Calculated properties

Within DFT-PBE, NiHfGe (Pnma) is found to have a crystallographic density Dx of 11.08 g cm⁻³, an energy above the convex hull of competing phases of -64 meV/atom, a cohesive energy (E_coh) of 5.70 eV atom⁻¹ and a total density of states (TDOS) at EF of 0.15 per eV per atom. NbSnS₂ (P6₃/mmc) was studied in r²SCAN+rVV10, where its enthalpy of formation equals -1.01 eV atom⁻¹.